Simulation summary

the gas-phase dissociative electron attachment e⁻ + CuCp(NCMe) → Cu(NCMe)⁻ (as loosely held pieces) + Cp (NCMe: acetonitrile) was studied in ωB97M-V//ωB97X-D3(BJ) (remark: not checked against measurements), where its thermochemical reaction threshold ΔE(0 K) equals 2.22 eV.
the gas-phase dissociative electron attachment e⁻ + AsH2(SiH3) → AsH2 + SiH3⁻ was studied in CCSD(T)//ωB97X-D3(BJ) (remark: not checked against measurements), where its thermochemical reaction threshold ΔE(0 K) equals 1.33 eV.
the gas-phase dissociative ionization e⁻ + Hf(tBu)(OMe)3 → Hf(OMe)3⁺ + tBu + 2 e⁻ was studied in ωB97M-V//ωB97X-D3(BJ) (remark: not checked against measurements), where its thermochemical reaction threshold ΔE(0 K) equals 8.88 eV.
the gas-phase dissociative ionization e⁻ + InCl3(NMe3) → InCl3 + NMe3⁺ + 2 e⁻ was studied in ωB97M-V//ωB97X-D3(BJ) (remark: not checked against measurements), where its thermochemical reaction threshold ΔE(0 K) equals 9.31 eV.
Within r2SCAN-D4//ωB97X-D3(BJ), the gas-phase DI process e⁻ + GeH<sub>2</sub>Cl → GeH<sub>2</sub>⁺ (weakly associated fragments) + Cl + 2e⁻ (remark: not checked against measurements) is found to have a thermochemical reaction threshold ΔE(0 K) of 12.17 eV.
the gas-phase ion-pair formation e⁻ + SiH3Me → SiH3⁺ + CH3⁻ + e⁻ was studied in PBE0-D3(BJ)//ωB97X-D3(BJ) (remark: not checked against measurements), where its thermochemical reaction threshold ΔE(0 K) equals 11.93 eV.
the gas-phase dissociative ionization e⁻ + Mo(CO)(PF3) → Mo(PF3)⁺ + CO + 2 e⁻ was studied in CCSD(T)//ωB97X-D3(BJ) (remark: not checked against measurements; a large triples correction; a ground state's spin is unsure), where its thermochemical reaction threshold ΔE(0 K) equals 7.97 eV.
Within ωB97M-V//ωB97X-D3(BJ), the gas-phase dissociative ionization e⁻ + Hf(NH2)4 → Hf(NH2)3⁺ + NH2 + 2 e⁻ (remark: not checked against measurements) is found to have a thermochemical reaction threshold ΔE(0 K) of 10.39 eV.